According to DFT-PBEsol, Cd5HgS3TeSe2 (Cm, #8) has a cell volume per atom of 27.5 Å³/atom.
According to DFT (LDA), a neutral vacancy on the P sublattice (site 6 of 6) in Ga2B5P6Sb (R3m, #160) (42-atom cell, chemical potentials of the pure elements) (remark: doubtful: it includes the strain energy of another functional's geometry) has a formation enthalpy of 1.80 eV.
At the PET-OMat-S (machine-learned potential) level, Ti2Ni3Si4 (Cmce, #64) shows an enthalpy of formation of -0.69 eV per atom.
At the DFT-r2SCAN level, the (11-20) face of potassium hexafluoroplatinate(V) (KPtF6) (R-3m, #166) (slab thickness = 11.4 Å) shows a work function φ of 8.60 eV.
According to DFT-PBEsol, a neutral vacancy on the C sublattice (next to 1 Mo, 3 Ti and 2 W) in WTi3Mo2C6 (C2/m, #12) (36-atom cell, chemical potentials of the pure elements) has a formation enthalpy of 0.02 eV.
At the DFT-r2SCAN level, Cu3Ag4AuAl (Cm, #8) shows an average distance from Au to its 12 nearest neighbors of 2.795 Å and an average distance from Cu to its 12 nearest neighbors of 2.770 Å.
According to MACE-MPA-0 (machine-learned potential), the (101) surface of HfGeO4 (I41/a) (13.2 Å film) has a surface formation energy of 1.40 J m⁻².
At the TM level, WMoRh2 (I4/mmm) shows a D(E) averaged from about 0.4 eV below to about 0.4 eV above E_F of 0.597 states/eV per atom.
At the DFT-r2SCAN level, Ta2WMn (P4/mmm, #123) shows a second-order elastic constant C13 of 166.9 GPa, a second-order elastic constant C33 of 417.3 GPa, a second-order elastic constant C44 of 80.03 GPa, a VRH Poisson's ratio of 0.338, a longitudinal sound velocity v_l (polycrystalline) of 4.845 km s⁻¹ and a v_t (polycrystal) of 2.399 km s⁻¹.
At the DFT-r2SCAN level, tetragonal lead titanate (P4mm, #99) (remark: doubtful: it relaxed to a cell whose proportions differ from the given one's by over 8%) shows a median energy of optical transitions of 6.482 eV.
At the WC level, a film, in (101) orientation, of Zr6C2N (thickness ≈ 10 Å, indexed as {301} in the underlying tetragonal cell, Ge substituted for the outermost C) shows a calculated E_g of 0.00 eV.
At the DFT-HSE06 level, Zr2Pt2Te2SSe5 (Pm, #6) (remark: doubtful) shows a calculated E_g of 0.22 eV.
According to DFT-r2SCAN, a Ga atom occupying a Si lattice site in Hf2CSi (P6_3/mmc, #194) (substitution level 1/8) has an a-axis length of 3.271 Å, a c of 13.41 Å, an average nearest-neighbor distance at the 6-coordinate dopant site of 2.841 Å and a relative change in mean atomic volume of 0.514 %.
According to DFT-PBEsol, a film, in (001) orientation, of strontium nitride fluoride (Sr2NF) (thickness of about 13 Å, with substitution of the outermost F by Br) has a calculated E_g of 1.11 eV.
According to DFT-PBEsol, a neutral Sb-on-Mg antisite (site 2 of 5) in Mg15Sb (P-6m2, #187) (Sb-rich limit, 48-atom supercell) (remark: doubtful) has a formation enthalpy of -0.52 eV.
At the PET-OMat-S (machine-learned potential) level, Ti2TaGe2 (P4/mbm, #127) shows a K_0 of 150 GPa.
At the BEEF-vdW level, Ca substituting for Ba (12-fold site) in Ba2SrIn (P4mm) (1 in 16) shows a D(E) averaged from about 0.4 eV below to about 0.4 eV above E_F of 1.206 states/eV per atom.
According to DFT-HSE06, a Sc atom occupying a Zr lattice site in ZrIr2Pd (P4/mmm, #123) (substitution level 1/8) has a D(E) averaged from about 0.4 eV below to about 0.4 eV above E_F of 0.502 states/eV per atom.
At the optB86b-vdW level, K2Pb2AsSb (P3m1, #156) shows a calculated widest DOS gap near the Fermi level E_F of 0.336 eV and a calculated energy separation between the highest filled and lowest empty states of 0.336 eV.
According to PBEsol+SOC, a (001) film of Nb2Ru (about 10 Å thick) has a calculated E_g of 0.00 eV.
According to r2SCAN+SOC, a neutral Se interstitial in Ba3MgY3Se8 (R-3m, #166) (supercell size: 30 atoms) has a D(E) averaged from about 0.4 eV below to about 0.4 eV above E_F of 0.251 states/eV per atom.
According to DFT-r2SCAN, a Mn atom occupying a Cu lattice site in CuZrP2 (P4/nmm, #129) (substitution level 1/8) has a D(E) averaged from about 0.4 eV below to about 0.4 eV above E_F of 0.299 states/eV per atom, a spin polarization around the Fermi energy of -14.94 %, a net spin magnetisation per cell of 3.189 μB and a maximum atom-resolved spin moment of 3.223 μB.
At the HSE06+BSE level, WAlO4 (P-3m1) shows a lowest direct exciton binding energy of 0.913 eV, an E_opt (first bright exciton) of 3.628 eV and a refractive index at λ = 589 nm from the Bethe–Salpeter equation of 2.106.
At the r2SCAN+SOC level, the (100) face of LaY2In (I-4m2, #119) (slab thickness = 9.5 Å) shows a work function φ of 3.06 eV.